{"compound": "Th3BiSb3", "space_group": "R3c", "system": "(12-32) surface", "method": "r²SCAN+rVV10", "surface energy γ [J/m²]": 1.15}
{"compound": "ordered K0.5Na0.5TcO3", "space_group": "No. 225", "method": "r2SCAN", "maximum on-site magnetic moment [μ_B]": 0.57, "saturation magnetic polarisation J_s [T]": 0.00, "Fermi-level spin polarization magnitude [%]": 0.00, "min(E_non-FM) − E_FM [meV per magnetic atom]": -28}
{"compound": "Cu2Ni2Fe5O12", "space_group": "C2/m", "method": "r2SCAN", "maximum on-site magnetic moment [μ_B]": 3.98, "saturation magnetic polarisation J_s [T]": 1.60}
{"compound": "Be2InSi2N5", "space_group": "No. 4", "method": "r2SCAN", "ΔE_f [eV per atom]": -1.07}
{"compound": "ThCr2Si2-type BaZn2P2", "method": "QSGW with the vertex", "E_g (QSGW with vertex corrections) [eV]": 0.66, "vertex-corrected QSGW direct band gap [eV]": 1.05}
{"compound": "NiPd4Se", "space_group": "Cmmm", "method": "PBEsol", "bulk modulus B_0 [GPa]": 163}
{"compound": "K2GeH6", "space_group": "Fm-3m", "method": "r2SCAN", "remark": "the crystal is unstable", "average energy required to remove all H2 [eV per molecule]": 0.05}
{"compound": "VSiF7", "space_group": "C2/c", "method": "r²SCAN+U", "D_calc [g/cc]": 3.10, "signed distance to the hull of all other phases (positive above) [meV/atom]": 57}
{"compound": "CsScS2", "space_group": "C2/c", "method": "HSE06", "calculated min. direct gap [eV]": 3.79, "D_calc [g/cc]": 2.69, "signed distance to the hull of all other phases (positive above) [meV/atom]": 86}
{"compound": "NaCa3MgAlIr2O12", "space_group": "No. 88", "method": "r2SCAN", "ΔE_f [eV per atom]": -2.20}
{"compound": "Mn3SiSe5", "space_group": "No. 4", "method": "r²SCAN+rVV10", "magnetic moment per atom [Bohr magnetons per atom]": 0.00}
{"compound": "lithium selenide (Li2Se)", "space_group": "No. 12", "method": "r2SCAN", "D_calc [g/cc]": 2.84, "cohesive energy per atom [eV per atom]": 3.29, "experiment": "Li2Se (Fm-3m): cohesive energy 3.34 eV per atom (heats of formation); Li2Se (fluorite, Fm-3m): density 2.83 g/cm³ (X-ray)"}
{"compound": "copper palladium telluride (Cu4Pd5Te8)", "space_group": "No. 160", "system": "non-spin-polarized", "method": "r²SCAN+rVV10", "volume per atom [A^3/atom]": 21.3}
{"compound": "Ba9B60O20", "space_group": "No. 5", "method": "r2SCAN", "ΔE_f [eV per atom]": -1.30}
{"compound": "Ti4Mn4N", "space_group": "R-3m", "method": "PBEsol", "volume per atom [A^3/atom]": 12.2}
{"compound": "iron niobium oxide (FeNb5O14)", "space_group": "No. 1", "method": "r2SCAN", "bulk modulus B_0 [GPa]": 166}
{"compound": "Mn(BF4)2", "space_group": "Pnma", "method": "r²SCAN+U", "calculated min. direct gap [eV]": 6.59}
{"compound": "Mo3Mn intermetallic", "space_group": "No. 123", "system": "(100)-oriented surface", "method": "r2SCAN", "surface energy γ [J/m²]": 2.83}
{"compound": "K3Ta2TcO8F", "space_group": "P4/mmm", "method": "HSE06", "calculated band gap [eV]": 0.00}
{"compound": "LaSi3As5", "space_group": "Cmcm", "method": "r²SCAN+rVV10", "D_calc [g/cc]": 4.73, "signed distance to the hull of all other phases (positive above) [meV/atom]": 143, "cohesive energy per atom [eV per atom]": 4.13, "density of states at the Fermi level [per eV per atom]": 0.03}
{"compound": "iron hafnium zirconium sulfide (FeHfZrS5)", "space_group": "No. 7", "method": "r²SCAN+rVV10", "D_calc [g/cc]": 4.68, "signed distance to the hull of all other phases (positive above) [meV/atom]": 9, "cohesive energy per atom [eV per atom]": 5.60, "density of states at the Fermi level [per eV per atom]": 0.10}
{"compound": "MgGeO3", "space_group": "R3c", "method": "r2SCAN", "D_calc [g/cc]": 5.09, "signed distance to the hull of all other phases (positive above) [meV/atom]": 79, "cohesive energy per atom [eV per atom]": 5.09, "experiment": "MgGeO3 (ilmenite, R-3): density 4.97 g/cm³"}
{"compound": "corundum-type Ti2O3", "space_group": "No. 167", "system": "(0001)-oriented surface", "method": "r2SCAN", "work function φ [eV]": 3.37, "experiment": "Ti2O3 (R-3c): work function 3.9 eV (single crystal, (10-12) face, UHV cleaved)"}
{"compound": "sodium iron platinum oxide (NaFe3Pt2O9)", "space_group": "No. 167", "method": "r²SCAN+U", "bulk modulus B_0 [GPa]": 191}
{"compound": "lanthanum indium nitride (La2In3N5)", "space_group": "No. 36", "method": "r2SCAN", "ΔE_f [eV per atom]": -0.64}
{"compound": "barium beryllium silicide (Ba4Be4Si19)", "space_group": "No. 217", "method": "r2SCAN", "bulk modulus B_0 [GPa]": 78}
{"compound": "TeO2F2", "space_group": "No. 14", "system": "(100)-oriented surface", "method": "r²SCAN+rVV10", "surface energy γ [J/m²]": 0.15}
{"compound": "BiNbSbSe6", "space_group": "No. 2", "method": "r²SCAN+rVV10", "ΔE_f [eV per atom]": -0.52}
{"compound": "Fe4NiPt2Ga", "space_group": "I4/mmm", "system": "(100) surface", "method": "r2SCAN", "work function φ [eV]": 4.30}
{"compound": "Mn3Ir13 intermetallic", "space_group": "No. 166", "method": "r2SCAN", "spin-spiral stabilization energy relative to the most stable collinear configuration [meV per magnetic atom]": 0.0, "magnitude of the spin-spiral wave vector q [° per nm]": 0, "deviation from collinearity of the nearest mutually rotated spins in the spin spiral [°]": 0.00}
{"compound": "vanadium manganese cobalt silicide (VMn3Co8Si4)", "space_group": "No. 221", "method": "r2SCAN", "bulk modulus B_0 [GPa]": 232}
{"compound": "manganese fluoride (Mn2F5)", "space_group": "No. 2", "method": "HSE06", "calculated min. direct gap [eV]": 2.95, "D_calc [g/cc]": 3.58, "signed distance to the hull of all other phases (positive above) [meV/atom]": -6, "experiment": "Mn2F5 (phase not stated): density 3.93 g/cm³ (powder, X-ray density from the cell, X-ray diffraction)"}